Computed values

With optB86b-vdW, we obtain for NbSeTe [P3m1] a D(E) averaged from about 0.4 eV below to about 0.4 eV above E_F of 0.752 states/eV per atom.
Calculations on trigonal GeSiCSn [P3m1, trigonal] (at 16 GPa) with r²SCAN yield a D(E) averaged from about 0.4 eV below to about 0.4 eV above E_F of 0.207 states/eV per atom.
Calculations on AgCu6In5 [P3m1] (at 4 GPa) with PBEsol yield a D(E) averaged from about 0.4 eV below to about 0.4 eV above E_F of 0.338 states/eV per atom.
Calculations on trigonal ordered W0.125Mo0.875N [P3m1, trigonal] (-4.5% biaxial strain in the (0001) plane, other dimensions held) with PBE yield a D(E) averaged from about 0.4 eV below to about 0.4 eV above E_F of 0.454 states/eV per atom, a total energy per atom referenced to zero strain of 109.7 meV atom⁻¹ and an average in-plane normal stress (+ tensile, − compressive) of -40.39 GPa.
Calculations on hexagonal Hf5ZrN6 [P-6m2, hexagonal] (at 4 GPa) with r²SCAN yield a D(E) averaged from about 0.4 eV below to about 0.4 eV above E_F of 0.230 states/eV per atom.
With PBE+D3(BJ), we obtain for trigonal TiMo2TaS8 [P3m1, trigonal] a D(E) averaged from about 0.4 eV below to about 0.4 eV above E_F of 0.283 states/eV per atom.
With r²SCAN, we obtain for hexagonal Mg2Cu [P6222, hexagonal] a D(E) averaged from about 0.4 eV below to about 0.4 eV above E_F of 0.305 states/eV per atom.
Calculations on monoclinic HfZr4TiN6 [Cm, monoclinic] (-1.2% biaxial strain in the (100) plane) with PBE yield a D(E) averaged from about 0.4 eV below to about 0.4 eV above E_F of 0.299 states/eV per atom, a total energy per atom referenced to zero strain of 4.829 meV atom⁻¹ and an average in-plane normal stress (+ tensile, − compressive) of -5.537 GPa.